According to HSE06, a Te-for-P substitution in GaAl3P4 [No. 215] (chemically ordered alloy) (remark: a further charge may be stable; this method missed its lab check) has a highest stable charge state of 1 e and a minimum stable charge state of 0.00 e.

According to HSE06 ΔSCF on r2SCAN geometries, a complex of a Ge-for-Ga substitution and a Cd-for-Ga substitution in wurtzite GaN (charge 0, atom: Ge with 4 N at 1.83 to 1.90 Å, part of the defect) (remark: such values missed their lab check) has a Ge 2p core-level shift with respect to Ge_Ga in the +1 charge state of -0.53 eV.

At the r2SCAN+rVV10 level, Zr/1T-PtS2 monolayer with one upper-face S monovacancy (one Zr atom, no substrate) (remark: not checked against measurements; assumes that the spin changes freely; at its deepest site the atom has taken the place of one Pt, which it pushed off; a lower state that displaces an atom of the sheet isn't counted) shows a through-plane migration barrier across the sheet from the deepest site of 3.31 eV.

At the PBEsol level, the band of the antisymmetric N-H stretch of NH2 bonded to Si (one mode per cell) at the reacting site after the step Ru(chd)(CO)3 → Ru(chd)(CO)2* + CO (chd = 1,3-cyclohexadiene) on (0001) face of beta-Si3N4 carrying 6.0 NH2 sites and 6.0 NH sites per nm² (cell area 1.5 nm²) (remark: the product may have lower forms) shows a mean length of the bonds involved in the stretch of 1.024 Å.

According to HISS, a complex of the H interstitial and a C vacancy in 4H-SiC (C k-site, spin moment 1 μB at q = +2, 0 μB at q = +1, not the ground-state structure at q = +2 but a metastable one) (remark: one charge is never the lowest (negative U); one vibration describes it poorly; from an extrapolated curve; such barriers missed their lab check, and real ones can be far lower) has a classical hole trapping barrier from configuration-coordinate potential energy curves, defect charge +1 before capture of 0.00 eV.

At the HSE06 on r2SCAN geometries level, an O atom (bonded to 3 Ga; 2.81 Å from the defect) at an O vacancy holding two H (charge +2; as one H on metal and a hydroxyl; the missing O was bonded to 3 Ga; nearest metals Ga at 1.9 Å, Ga at 1.9 Å, Ga at 3.1 Å, Ga at 3.8 Å and Ga at 3.9 Å) in amorphous In-Ga-O with In:Ga = 1:5 (remark: such values missed their lab check; a learned potential made the glass) shows an electric quadrupole coupling constant C_Q of the O-17 nucleus of 6.27 MHz.

According to r2SCAN + T-matrix and Boltzmann transport, a Pb-for-Zn substitution in B4 ZnO (neutral, defect concentration 1 × 10²⁰ cm⁻³) (remark: this method missed its lab check; the longest shear waves are probably too slow) has a mean phonon-defect scattering rate at 0.5 THz (mass perturbation only) of 0.064 ns⁻¹ and a mean phonon-defect scattering rate at 1 THz (mass perturbation only) of 1.3 ns⁻¹.

According to RPBE, F diffusion along the coincidence interface of Rh(111) with bcc Ta(110) (matched at 6:5 surface cells, rotated by 19.5°, Ta strained by -0.4% and -2.4%) (remark: the same calculation in r2SCAN missed its lab check; an idealized interface; metastable, as the host can rebuild around the defect) has a sum of migration energy along [1-21] and any defect formation energy of 1.88 eV.

According to LDA, perovskite SrTiO3 with 4 Ca for Sr in 8 formula units (one quasi-random cell, (111) film at +2% biaxial strain, space group P1) (remark: not checked against measurements; the perovskite cell's tilts and polarity may come from its cation order) has a strain energy relative to the unstrained cell of 51.5 meV per formula unit.

At the r2SCAN molecular dynamics level, the recoil ejection of GeH from the surface of H-terminated Si0.5Ge0.5(100)-(2×1) (one H per dimer atom) (kick 50° from the outward normal at a random open azimuth to the group GeH as a whole, which has 2 Ge-Ge and 1 Ge-Si bonds to the surface and whose Ge lies 1.45 Å below the highest atom, 1.22 nm² cell at 0 K) (remark: not checked against measurements) shows a residual outward E_trans of escaped GeH (est., E_recoil = 9.039 eV) of 0.13 eV, a residual outward E_trans of escaped GeH (est., E_recoil = 9.536 eV) of 0.16 eV, a residual outward E_trans of escaped GeH (est., E_recoil = 10.06 eV) of 0.15 eV, a residual outward E_trans of escaped GeH (est., E_recoil = 10.97 eV) of 0.54 eV and a residual outward E_trans of escaped GeH (est., E_recoil = 13.59 eV) of 1.80 eV.

According to PBEsol at r2SCAN's lattice, a complex of a Zn-for-Ga substitution and a S-for-As substitution in CuAu-I ordered InGaAs2 (mostly random alloy modeled as a (001) monolayer superlattice of In and Ga, 0 charge state, Cs point symmetry) has a length of the S–Ga bond at the defect center in a supercell of 64 lattice sites with single-k-point sampling of 2.462 Å.

At the HSE06 (partly with r2SCAN force constants) + T-matrix level, a Ga-for-Be substitution in bromellite (BeO) (in the q = -1 charge state) (remark: not checked against measurements; the defect's scattering is probably a little low; a charged defect's resonance can depend on the cell's size) shows a lowest resonant phonon-scattering frequency, sharp or broad, from the scattering phase shifts of 3.2 THz.